{"compound": "gaseous GeMe2F", "system": "name: fluorodimethylgermanium", "method": "binary-encounter-Bethe (BEB) theory on G0W0 levels//ωB97X-D3(BJ)", "remark": "not checked against measurements", "electron energy at the ionization cross section maximum [eV]": 76}
{"compound": "gaseous AlMe2(SMe)", "system": "name: (methanethiolato)dimethylaluminium", "method": "binary-encounter-Bethe (BEB) theory on G0W0 levels//ωB97X-D3(BJ)", "remark": "not checked against measurements", "electron energy at the ionization cross section maximum [eV]": 64}
{"compound": "gaseous As(vinyl)3", "system": "name: trivinylarsine", "method": "binary-encounter-Bethe (BEB) theory on G0W0 levels//ωB97X-D3(BJ)", "remark": "not checked against measurements", "electron energy at the ionization cross section maximum [eV]": 68}
{"compound": "gaseous Sb(SMe)3", "system": "name: tris(methanethiolato)antimony", "method": "binary-encounter-Bethe (BEB) theory on Hartree-Fock orbitals with an ωB97M-V threshold", "remark": "not checked against measurements", "electron energy at the ionization cross section maximum [eV]": 64}
{"compound": "gaseous BeO", "system": "name: beryllium monoxide", "method": "binary-encounter-Bethe (BEB) theory on G0W0 levels//ωB97X-D3(BJ)", "remark": "not checked against measurements", "electron energy at the ionization cross section maximum [eV]": 71}
{"compound": "gaseous InMe2(StBu)", "system": "name: (tert-butanethiolato)dimethylindium", "method": "binary-encounter-Bethe (BEB) theory on G0W0 levels//ωB97X-D3(BJ)", "remark": "not checked against measurements", "electron energy at the ionization cross section maximum [eV]": 70}
{"compound": "gaseous AsH2(NiPr2)", "system": "name: (diisopropylamino)arsine", "method": "binary-encounter-Bethe (BEB) theory on G0W0 levels//ωB97X-D3(BJ)", "remark": "not checked against measurements", "electron energy at the ionization cross section maximum [eV]": 70}